crystal	space group	case	theory	remark	volume [Å³/atom]
ordered Ba0.25Sr0.5Ca0.25O	Cmmm	-	PBEsol	-	16.9
GeSi2	I41/amd	ε_[100] = -1%, uniaxial	PET-OMat-S (machine-learned potential)	-	21.2
Al3As5BGa	R3m	-0.75% (0001) biaxial strain	r2SCAN	-	20.8
AgPd3	Cmmm	-	r2SCAN+D3(BJ)	-	15.1
NiPdPt2	P4/mmm	-	HSE06	-	14.3
TaIrRhZn	I-4m2	-	LDA	-	14.3
Cd2MgPd3Zn2	Immm	-	r2SCAN	-	16.0
Co2Ni3Ag	P4/mmm	+1.5% biaxial strain in the (001) plane	HSE06	doubtful: the cell isn't fully relaxed	12.9